First-principles data

| compound | system | functional | remark | infrared intensity per cell, sum of the two in-plane polarizations [km/mol] |
|---|---|---|---|---|
| alpha-cristobalite SiO2 (101) surface carrying 4.9 × 10¹⁴ single silanols/cm² | band of the Si-O stretch of O bonded to Hf and Si (mixed with the Hf-O stretch of O bonded to Hf and Si; one mode per cell) at the reacting site after the step Hf-O-H* + TiCl4 → Hf-O-TiCl3* + HCl (earlier: HfCl4 binds at O-H and loses Cl as HCl, then H2O replaces the grafted group's Cl with OH, releasing HCl (three times)), cell area 1.6 nm² | PBEsol | not checked against measurements; the product may have lower forms; rough, from few k-points | 180 |